{"compound": "hexagonal MgCdZnTe3(10-10) surface", "space_group": "P63mc, hexagonal", "system": "3.9 Å thick film", "method": "DFT-PBEsol", "average nearest-neighbor distance [Å]": 2.658, "separation of the film's two opposite outermost atomic planes [Å]": 2.120, "shortest interatomic distance d_min [Å]": 2.568}
{"compound": "orthorhombic PtPdSi2(010) surface", "space_group": "Pmn21, orthorhombic", "system": "11.1 Å thick film", "method": "DFT (LDA)", "average nearest-neighbor distance [Å]": 2.393, "separation of the film's two opposite outermost atomic planes [Å]": 9.992, "shortest interatomic distance d_min [Å]": 2.353}
{"compound": "rhombohedral ScAlO3(11-20) surface", "space_group": "R-3, rhombohedral", "system": "10.0 Å thick film", "method": "DFT-r2SCAN", "average nearest-neighbor distance [Å]": 1.897, "separation of the film's two opposite outermost atomic planes [Å]": 9.224, "shortest interatomic distance d_min [Å]": 1.817}
{"compound": "monoclinic HfO2(010) surface", "space_group": "P21/c, monoclinic", "system": "10.3 Å thick film", "method": "DFT (LDA)", "average nearest-neighbor distance [Å]": 2.012, "separation of the film's two opposite outermost atomic planes [Å]": 9.296, "shortest interatomic distance d_min [Å]": 1.900}
{"compound": "tetragonal LuNi2B2C(100) surface", "space_group": "I4/mmm, tetragonal", "system": "7.0 Å thick film", "method": "DFT-PBE", "average nearest-neighbor distance [Å]": 1.826, "separation of the film's two opposite outermost atomic planes [Å]": 5.420, "shortest interatomic distance d_min [Å]": 1.456}
{"compound": "Bi2Te3-type In2Te3", "system": "two-dimensional structure, 1L", "method": "PBE+D3(BJ)", "average nearest-neighbor distance [Å]": 2.931, "vertical distance between the top and bottom atoms [Å]": 7.062, "length of lattice vector a [Å]": 4.208}
{"compound": "orthorhombic BaAg2SnSe4(010) surface", "space_group": "I222, orthorhombic", "system": "7.4 Å thick film", "method": "DFT-PBEsol", "average nearest-neighbor distance [Å]": 2.617, "separation of the film's two opposite outermost atomic planes [Å]": 6.823, "shortest interatomic distance d_min [Å]": 2.509}
{"compound": "monoclinic In6P5As(010) surface", "space_group": "Cm, monoclinic", "system": "18.8 Å thick film", "method": "DFT-PBEsol", "average nearest-neighbor distance [Å]": 2.537, "separation of the film's two opposite outermost atomic planes [Å]": 17.22, "shortest interatomic distance d_min [Å]": 2.507}
{"compound": "epsilon-Ti2N", "space_group": "P42/mnm", "system": "(100) surface, 12.4 Å film", "method": "DFT-PBE", "average nearest-neighbor distance [Å]": 2.059, "separation of the film's two opposite outermost atomic planes [Å]": 11.38, "shortest interatomic distance d_min [Å]": 1.979}
{"compound": "monoclinic BiSb3Se2Te4(010) surface", "space_group": "Cm, monoclinic", "system": "4.2 Å thick film", "method": "DFT-PBE", "average nearest-neighbor distance [Å]": 2.724, "separation of the film's two opposite outermost atomic planes [Å]": 4.991, "shortest interatomic distance d_min [Å]": 2.574}
{"compound": "cubic BN(110) surface", "space_group": "F-43m, cubic", "system": "9.0 Å thick film", "method": "DFT-PBE", "average nearest-neighbor distance [Å]": 1.526, "separation of the film's two opposite outermost atomic planes [Å]": 7.681, "shortest interatomic distance d_min [Å]": 1.459}
{"compound": "cubic RuTe2(001) surface", "space_group": "Pa-3, cubic", "system": "6.4 Å thick film", "method": "DFT-PBEsol", "average nearest-neighbor distance [Å]": 2.572, "separation of the film's two opposite outermost atomic planes [Å]": 4.757, "shortest interatomic distance d_min [Å]": 2.561}
{"compound": "monoclinic MgSiO3(001) surface", "space_group": "C2/m, monoclinic", "system": "5.5 Å thick film", "method": "DFT-PBEsol", "average nearest-neighbor distance [Å]": 1.691, "separation of the film's two opposite outermost atomic planes [Å]": 4.339, "shortest interatomic distance d_min [Å]": 1.586}
{"compound": "frankdicksonite (BaF2)", "system": "(111) face, 14.5 Å thick film", "method": "DFT-PBE", "average nearest-neighbor distance [Å]": 2.685, "separation of the film's two opposite outermost atomic planes [Å]": 12.47, "shortest interatomic distance d_min [Å]": 2.674}
{"compound": "rock salt LaP(001) surface", "space_group": "Fm-3m, cubic", "system": "9.1 Å thick film", "method": "DFT-PBE", "average nearest-neighbor distance [Å]": 2.958, "separation of the film's two opposite outermost atomic planes [Å]": 5.959, "shortest interatomic distance d_min [Å]": 2.937}
{"compound": "NaNbO3", "space_group": "R3c", "system": "(11-20) surface, 5.5 Å film", "method": "DFT-PBEsol", "average nearest-neighbor distance [Å]": 1.971, "separation of the film's two opposite outermost atomic planes [Å]": 4.334, "shortest interatomic distance d_min [Å]": 1.780}
{"compound": "half-Heusler ScNiSb(110) surface", "system": "14.9 Å thick film", "method": "DFT-PBEsol", "average nearest-neighbor distance [Å]": 2.554, "separation of the film's two opposite outermost atomic planes [Å]": 13.03, "shortest interatomic distance d_min [Å]": 2.407}
{"compound": "orthorhombic MoWSi4(100) surface", "space_group": "Cmmm, orthorhombic", "system": "6.8 Å thick film", "method": "DFT-PBEsol", "average nearest-neighbor distance [Å]": 2.544, "separation of the film's two opposite outermost atomic planes [Å]": 4.552, "shortest interatomic distance d_min [Å]": 2.509}
{"compound": "NiAs", "system": "(11-20)-oriented film, thickness ~7 Å, Co replacing the outermost Ni atoms", "method": "DFT-PBEsol", "average nearest-neighbor distance [Å]": 2.291, "vertical distance between the top and bottom atoms [Å]": 5.705, "shortest interatomic distance between a substituted site and the remainder of the film [Å]": 2.231}
{"compound": "orthorhombic Ti2N2O(010) surface", "space_group": "Cmc21, orthorhombic", "system": "6.1 Å thick film", "method": "DFT-PBE", "average nearest-neighbor distance [Å]": 1.809, "separation of the film's two opposite outermost atomic planes [Å]": 5.856, "shortest interatomic distance d_min [Å]": 1.762}
{"compound": "orthorhombic Sc2GaN3(010) surface", "space_group": "Immm, orthorhombic", "system": "6.8 Å thick film", "method": "DFT-PBE", "average nearest-neighbor distance [Å]": 2.186, "separation of the film's two opposite outermost atomic planes [Å]": 4.476, "shortest interatomic distance d_min [Å]": 2.133}
{"compound": "ZrO2", "system": "(010)-oriented film, thickness ~8 Å, W replacing the outermost Zr atoms", "method": "DFT-PBE", "average nearest-neighbor distance [Å]": 1.974, "vertical distance between the top and bottom atoms [Å]": 6.344, "shortest interatomic distance between a substituted site and the remainder of the film [Å]": 1.814}
{"compound": "In2NP", "space_group": "P3m1", "system": "(11-20) surface, 5.8 Å film", "method": "DFT-PBE", "average nearest-neighbor distance [Å]": 2.237, "separation of the film's two opposite outermost atomic planes [Å]": 4.719, "shortest interatomic distance d_min [Å]": 2.090}
{"compound": "fluorite-type BaCl2(110) surface", "system": "12.9 Å thick film", "method": "DFT-PBE", "average nearest-neighbor distance [Å]": 3.131, "separation of the film's two opposite outermost atomic planes [Å]": 10.53, "shortest interatomic distance d_min [Å]": 3.053}